According to one-shot HSE06 on r2SCAN+rVV10 orbitals and geometries, a free-standing (101) film of 8 cation layers cut from polar orthorhombic (Pca21) ZrO2 (polar axis c, with 1 × (O added as a peroxide) on each face per 37 Å² cell) (remark: not checked against measurements; it may have no barrier to the lower form; only metastable; the k-mesh can miss a band edge) has an electron affinity (from the bulk band edge, polarization's positive face) of 0.98 eV and an electron affinity (from the bulk band edge, polarization's negative face) of 3.85 eV.